Computed values

Crystal & System & Functional & Remark & Result \\
\hline
Lu-substituted wurtzite Al$_{0.83}$Sc$_{0.17}$N (2.08% cation-site substitution) & relaxed lattice parameters and positions (zero stress), one Al$_{39}$Sc$_8$LuN$_{48}$ SQS, no configurational averaging & r2SCAN+rVV10 & - & cell volume per cation 22.11 Å3; lattice constant ratio (c/a) 1.573; mean wurtzite u value 0.3868 \\
wurtzite AlN co-doped with Mg (16.7% of cation sites) and Ta (8.33% of cation sites) & -2% biaxially strained (0001) film, disorder represented by a single Al$_{36}$Mg$_8$Ta$_4$N$_{48}$ SQS, concerted polarization flip through the flat-layered hexagonal structure & r2SCAN+rVV10 & - & transition-state volume per cation 19.13 Å3; axial ratio c/a at the transition state 1.460; computed VBM–CBM gap (at the transition state) 0.78 eV \\
polar orthorhombic (Pca21) ZrO2 with Y on 6.25% of the cation sites, Sc on 6.25% of the cation sites and compensating vacancies on 3.12% of the O sites & stress-free, one quasi-random Zr28Y2Sc2O62 cell, uniform polarization reversal with the polar and spacer layers swapping roles & r2SCAN+rVV10 & a more distorted form of the stress-free polar phase is lower & transition-state volume per cation 34.14 Å3; computed VBM–CBM gap (at the transition state) 4.20 eV \\
wurtzite GaN co-doped with Ca (8.33% of cation sites) and Zr (8.33% of cation sites) & stress-free, single Ga$_{40}$Ca$_4$Zr$_4$N$_{48}$ special quasirandom structure, collective polarization reversal through the hexagonal-BN-like intermediate & r2SCAN+rVV10 & - & transition-state volume per cation 23.44 Å3; axial ratio c/a at the transition state 1.376; computed VBM–CBM gap (at the transition state) 1.62 eV \\
rock salt GaN with Zn on 16.7% of the cation sites and Ta on 8.33% of the cation sites & stress-free, one quasi-random Ga36Zn8Ta4N48 cell & r2SCAN+rVV10 & - & cell volume per cation 19.33 Å3 \\
Sc-substituted wurtzite AlN (50% cation-site substitution) & (0001) film, -1% biaxial strain, one Al$_{24}$Sc$_{24}$N$_{48}$ SQS, lowest-barrier unconstrained switching path found, 48 f.u. & r2SCAN+rVV10 & - & transition-state volume per cation 23.74 Å3; axial ratio c/a at the transition state 1.457; computed VBM–CBM gap (at the transition state) 2.50 eV \\
polar o-ZrO$_2$ with 3.12% of the cations replaced by Sr and 1.56% of the O sites left vacant as compensation & (001) growth plane, -2% biaxial strain, disorder represented by a single quasi-random Zr$_{31}$SrO$_{63}$ supercell & r2SCAN+rVV10 & - & cell volume per cation 33.25 Å3; mean polar displacement of the anions from their fluorite sites 0.299 Å; average in-plane normal stress, (σ$_1$ + σ$_2$)/2, tension positive -9.2 GPa \\
Pca2₁ ZrO$_2$ with Al on 9.38% and V on 9.38% of the cation sites & relaxed lattice parameters and positions (zero stress), one Zr$_{26}$Al$_3$V$_3$O$_{64}$ SQS, no configurational averaging & r2SCAN+rVV10 & the polar phase is strongly distorted & cell volume per cation 33.35 Å3; mean polar displacement of the anions from their fluorite sites 0.174 Å \\
gadolinium–gallium co-doped tetragonal Hf$_{0.5}$Zr$_{0.5}$O$_2$ (P42/nmc), on 3.12% and 3.12% of cation sites respectively, with 1.56% of O sites vacant as compensation & relaxed lattice parameters and positions (zero stress), one Hf$_{15}$Zr$_{15}$GdGaO$_{63}$ SQS, no configurational averaging & r2SCAN+rVV10 & - & cell volume per cation 33.44 Å3 \\
polar orthorhombic (Pca21) ZrO2 with Sc on 6.25% of the cation sites, compensating vacancies on 1.56% of the O sites and uncompensated vacancies on 1.56% of the O sites & stress-free, one quasi-random Zr30Sc2O62 cell, uniform polarization reversal with oxygen crossing the cation planes, through Pbcm & r2SCAN+rVV10 & - & transition-state volume per cation 32.94 Å3; computed VBM–CBM gap (at the transition state) 1.28 eV \\
polar Pca2₁ phase of Hf$_{0.5}$Zr$_{0.5}$O$_2$ with 18.8 cat.% Sn & σ = 0, Hf$_{13}$Zr$_{13}$Sn$_6$O$_{64}$ SQS (one configuration), lowest path found for P reversal of 32 f.u., no constraint on the path & r2SCAN+rVV10 & the saddle is unconfirmed & transition-state volume per cation 35.41 Å3; computed VBM–CBM gap (at the transition state) 4.55 eV \\
layered hexagonal (held flat) AlN with Sc on 27.1% of the cation sites & clamped to the wurtzite phase's (0001) plane at 0% biaxial strain, one quasi-random Al35Sc13N48 cell & r2SCAN+rVV10 & - & cell volume per cation 20.17 Å3; lattice constant ratio (c/a) 1.384; average in-plane normal stress, (σ$_1$ + σ$_2$)/2, tension positive -28.1 GPa \\
polar Pca2₁ phase of HfO$_2$ with 6.25 cat.% Ti & uniform switching with polar-spacer interchange, (111) film, ε$_{biax}$ = -1%, one quasirandom Hf$_{30}$Ti$_2$O$_{64}$ cell & r2SCAN+rVV10 & - & transition-state volume per cation 34.03 Å3; computed VBM–CBM gap (at the transition state) 3.82 eV \\
wurtzite Al0.67Sc0.33N with Mg on 12.5% of the cation sites and compensating vacancies on 4.17% of the N sites & stress-free, one quasi-random Al26Sc16Mg6N46 cell, lowest unconstrained path found for polarization reversal in 48 formula units & r2SCAN+rVV10 & - & transition-state volume per cation 23.37 Å3; axial ratio c/a at the transition state 1.410; computed VBM–CBM gap (at the transition state) 1.09 eV \\
polar Pca2₁ phase of Hf$_{0.5}$Zr$_{0.5}$O$_2$ with 6.25 cat.% Sn & stress-free, one SQS (Hf$_{15}$Zr$_{15}$Sn$_2$O$_{64}$), homogeneous switching, polar layers become spacers and spacers become polar & r2SCAN+rVV10 & another path to the same state is lower & transition-state volume per cation 35.65 Å3; computed VBM–CBM gap (at the transition state) 4.79 eV \\
wurtzite Al0.67Sc0.33N with La on 2.08% of the cation sites & stress-free, one quasi-random Al31Sc16LaN48 cell, lowest unconstrained path found for polarization reversal in 48 formula units & r2SCAN+rVV10 & - & transition-state volume per cation 23.81 Å3; axial ratio c/a at the transition state 1.547; computed VBM–CBM gap (at the transition state) 3.27 eV \\
orthorhombic Pca2₁ HfO$_2$ & coherent (nucleation-free) switching with polar-spacer role reversal, (011) film, 0% biaxial strain & r2SCAN+rVV10 & - & transition-state volume per cation 33.26 Å3; computed VBM–CBM gap (at the transition state) 5.29 eV \\
polar o-HfO$_2$ with 3.12% of the cations replaced by Sr and 1.56% of the O sites left vacant as compensation & (111) growth plane, -1% biaxial strain, disorder represented by a single quasi-random Hf$_{31}$SrO$_{63}$ supercell & r2SCAN+rVV10 & - & cell volume per cation 32.97 Å3; mean polar displacement of the anions from their fluorite sites 0.289 Å; average in-plane normal stress, (σ$_1$ + σ$_2$)/2, tension positive -4.0 GPa \\
polar Pca2₁ phase of Hf$_{0.5}$Zr$_{0.5}$O$_2$ with 18.8 cat.% Ge & stress-free, one Hf$_{13}$Zr$_{13}$Ge$_6$O$_{64}$ SQS, homogeneous ferroelectric reversal, oxygen shifting across the cation planes via the Pbcm phase & r2SCAN+rVV10 & the polar phase is strongly distorted & transition-state volume per cation 31.71 Å3; computed VBM–CBM gap (at the transition state) 3.60 eV \\
monoclinic P21/c Hf$_{0.5}$Zr$_{0.5}$O$_2$ with 6.25% cation-site Mg doping and 3.12% of O sites vacant for charge compensation & polar-phase (001) in-plane lattice, ε$_∥$ = -2%, this phase in its lowest-energy epitaxial orientation, single quasirandom Hf$_{15}$Zr$_{15}$Mg$_2$O$_{62}$ supercell & r2SCAN+rVV10 & - & cell volume per cation 33.59 Å3; average in-plane normal stress, (σ$_1$ + σ$_2$)/2, tension positive -9.0 GPa \\
Y,Sc-codoped polar orthorhombic (Pca2_1) HfO$_2$ with Y on 3.12% and Sc on 3.12% of the cation sites and compensating vacancies on 1.56% of the O sites & stress-free, one Hf$_{30}$YScO$_{63}$ SQS, homogeneous ferroelectric reversal, oxygen shifting across the cation planes via the Pbcm phase & r2SCAN+rVV10 & - & transition-state volume per cation 32.63 Å3; computed VBM–CBM gap (at the transition state) 3.80 eV \\
polar o-ZrO$_2$ with 6.25% of the cations replaced by Gd and 1.56% of the O sites left vacant as compensation & relaxed lattice parameters and positions (zero stress), one Zr$_{30}$Gd$_2$O$_{63}$ SQS, no configurational averaging & r2SCAN+rVV10 & - & cell volume per cation 34.39 Å3; mean polar displacement of the anions from their fluorite sites 0.260 Å \\
antipolar Pbca-ZrO$_2$ with 18.8% of the host cations replaced by neodymium and 4.69% of the oxygen sites left vacant to compensate & relaxed lattice parameters and positions (zero stress), one Zr$_{26}$Nd$_6$O$_{61}$ SQS, no configurational averaging & r2SCAN+rVV10 & - & cell volume per cation 35.25 Å3 \\
monoclinic P21/c ZrO$_2$ with 6.25% cation-site In doping and 1.56% of O sites vacant for charge compensation & polar-phase (001) in-plane lattice, ε$_∥$ = +2%, this phase in its lowest-energy epitaxial orientation, single quasirandom Zr$_{30}$In$_2$O$_{63}$ supercell & r2SCAN+rVV10 & - & cell volume per cation 35.36 Å3; average in-plane normal stress, (σ$_1$ + σ$_2$)/2, tension positive 0.1 GPa \\